DFT results

| formula | functional | activated dopant concentration at the surface [10¹⁹ cm⁻³] |
|---|---|---|
| 30 nm Ge:Ga ([Ga] = 1×10²⁰ cm⁻³) on Ge:P ([P] = 1×10¹⁷ cm⁻³) after a 750 °C/0.3 s anneal | VASP (LDA) | 9.99 |
| 30 nm Ge:Ga ([Ga] = 3.1×10²⁰ cm⁻³) on Ge:As ([As] = 3×10¹⁷ cm⁻³) after a 750 °C/0.19 s anneal | r²SCAN solubilities by mass action, with pair-diffusion equations | 30.9 |